Calculated properties

manganese vanadium fluoride Mn₂VF₆ (space group No. 136) / PBE / net spin moment 0.00 μB per atom
barium nickel oxide BaNiO₂ (space group No. 46) / a study of an altermagnet's splitting in HSE06 (with r²SCAN+U's k-mesh correction) (remark: from a coarse k-mesh) / average altermagnetic splitting ⟨ΔE⟩ from HSE06 0.031 eV
rubidium calcium arsenide RbCaAs (space group No. 129) / r2SCAN / calculated minimum direct band gap 2.00 eV
molybdenum chloride MoCl₅ (space group No. 52) / r²SCAN+U+rVV10 / formation energy -0.88 eV/atom [measured: MoCl5 (NbCl5 type, C2/m): formation enthalpy -530 kJ/mol]
silver titanium oxide Ag₂TiO₃ (space group No. 70) / r2SCAN / mass density 6.91 g cm⁻³ / ΔE vs. competing phases 97 meV per atom / crystal binding energy relative to isolated atoms 4.80 eV/atom
CsMo2F7 (space group P4/mmm) / r²SCAN linear response / energy width of the spin-wave dispersion from a linear-response (LR) calculation 78 meV / Curie-Weiss temperature from linear response -413 K / magnon velocity vm calculated by the linear-response method 30.9 km/s
thallium iodide TlI₇ (space group No. 11) / HSE06 / calculated minimum direct band gap 1.75 eV
In₅CuPo₈ (space group No. 111) / r²SCAN+rVV10 / formation energy -0.22 eV/atom
niobium osmium silicide Nb₄Os₇Si₆ (space group No. 229) / PBE / net spin moment 0.00 μB per atom
ScRhGa intermetallic (space group No. 62) / r2SCAN / mass density 7.19 g cm⁻³ / ΔE vs. competing phases 19 meV per atom / crystal binding energy relative to isolated atoms 5.03 eV/atom / Fermi-level density of states 0.53 per eV per atom
CaMoF6 (space group P4/mnc) / r²SCAN+U (remark: the magnetic order is undecided) / maximum local magnetic moment 1.10 μB / saturation magnetization 0.16 T / energy change from FM to the most stable non-FM ordering 0.0 meV per magnetic atom
thallium lutetium fluoride TlLuF₄ (space group No. 166) / PBE / mass density 7.30 g cm⁻³ / ΔE vs. competing phases 9 meV per atom / crystal binding energy relative to isolated atoms 5.05 eV/atom